Simulation summary

LAK on r2SCAN geometries predicts that an O atom (bonded to 1 In and 2 Zn; 2.65 Å from the defect) at an O vacancy (charge +2; the missing O was bonded to 2 In and 2 Zn; nearest metals In at 2.2 Å, Zn at 2.2 Å, Zn at 2.2 Å, In at 2.3 Å and Zn at 3.6 Å) in non-crystalline In–Ga–Zn oxide with [In]:[Ga]:[Zn] = 5:1:6 (remark: such values missed their lab check; a learned potential made the glass; includes a lasting rearrangement of the glass) has a quadrupole coupling C_Q of ¹⁷O of 4.11 MHz.
RPBE//rev-vdW-DF2 predicts that the reaction CH2CCHC* → CHCCHC* + H* on Ni(111) (remark: not checked against measurements) has a reaction energy (each species adsorbed separately) of -0.12 eV.
LAK on r2SCAN geometries predicts that an In atom (bonded to 5 O; 3.99 Å from the defect) at an O vacancy holding one H (charge +1; as H on metal; the missing O was bonded to 2 In, 1 Ga and 1 Zn; nearest metals In at 2.0 Å, In at 2.2 Å, Zn at 2.5 Å, Ga at 2.8 Å and Zn at 3.6 Å) in non-crystalline In–Ga–Zn oxide with [In]:[Ga]:[Zn] = 5:1:3 (remark: such values missed their lab check, which had only other elements; a learned potential made the glass; the structure isn't a minimum in HSE06) has a quadrupole coupling C_Q of ¹¹⁵In of -137 MHz.
rev-vdW-DF2 predicts that the surface step MoF* + H* → Mo* + HF* on the Mo(110) surface (remark: this method puts whole depositions too far uphill) has a reaction energy (each species adsorbed separately) of 1.84 eV.
B2GP-PLYP-D3(BJ)//ωB97X-D3(BJ) predicts that the production of PF$_{3}$⁻ plus Ni(PF$_{3}$)$_{3}$ by dissociative attachment of a free electron to vapor-phase Ni(PF$_{3}$)$_{4}$ (remark: not checked against measurements) has a thermochemical threshold energy at 0 K of 2.35 eV.
r²SCAN predicts that W on Ti's site in tetragonal PbTiO3 in P4mm (remark: the spin is unsure) has a unpaired electrons (charge +2) of 0.0 and a unpaired electrons (charge +1) of 1.
r2SCAN-D4//ωB97X-D3(BJ) predicts that the dipolar dissociation (DD) channel e⁻ + GeHF$_{3}$ → F⁻ + [GeHF$_{2}$]⁺ + e⁻ (gas phase) (remark: not checked against measurements) has a thermochemical threshold energy at 0 K of 11.17 eV.
r2SCAN+rVV10 predicts that a 4-atom Ru cluster on monolayer WSe2 (lowest form found, unreacted with the surface) (remark: this method missed its lab check) has a binding energy per atom against isolated adatoms (positive if bound) of 1.24 eV, an energy to detach one atom as an isolated adatom of 2.45 eV, an energy per atom relative to the bulk metal of 3.27 eV and a binding energy per atom against free atoms (positive if bound) of 3.40 eV.
ωB97M-V/C-PCM//B3LYP-D4 predicts that aqueous Si-O scission with H$_{3}$PO$_{4}$ as the etching species (Si(OSiH$_{3}$)$_{2}$(OH)-OH cluster for SiO$_{2}$) (microsolvated by 3 extra waters, 1 mol/L etchant, associative route) (remark: this method missed its lab check; in ωB97M-V/SMD it lies below a neighboring minimum, so is no barrier from that side) has a Gibbs energy of the second transition state relative to the separated reactants (H transfer, 25 °C) of 56.2 kJ/mol.
transition-state theory on optB88-vdW//r2SCAN+rVV10 gives the reaction O-H* + HfCp(OMe)3 → O-Hf(C5H5)(OMe)2* + MeOH (HfCp(OMe)3 = (cyclopentadienyl)trimethoxohafnium) on hydroxylated monoclinic ZrO$_{2}$($\bar{1}$11) with 4.5 bridging OH nm⁻² (10 Pa gas pressure, 1.33 nm² cell) (remark: r2SCAN+rVV10 missed its lab check on sticking probabilities; a lower path may exist; includes a rearrangement of the surface; with estimated vibrations) a log10 of the rate constant of the reaction from the adsorbed state in s⁻¹ (250 °C) of 2.1.
rev-vdW-DF2//r2SCAN+rVV10 gives the reaction Ru(tmm)(CO)3 → Ru(tmm)(CO)2* + CO* (Ru(tmm)(CO)3 = tricarbonyl(trimethylenemethane)ruthenium) at a full inhibitor layer of benzotriazole (bound by benzotriazole → C6H4N3* + ½ H2; 5.0 per nm²), less one molecule per cell, on clean TiN(100) surface (1.78 nm² surface unit cell) (remark: not checked against measurements; a higher saddle may lie on the way; from a constrained structure, not a true saddle) a transition-state energy (relative to the separated reactants) of 3.02 eV, an activation barrier (from the adsorbed state) of 3.40 eV and a shift of the transition-state energy by the inhibitor (inhibited less uninhibited surface, each at its best site) of 3.32 eV.
PBE0-D3(BJ)//ωB97X-D3(BJ) predicts that gaseous CrO2 (name: chromium dioxide) (remark: the singlet is spin-contaminated, so the true gap is probably about twice this) has an electronic energy of the singlet relative to the triplet of 0.38 eV.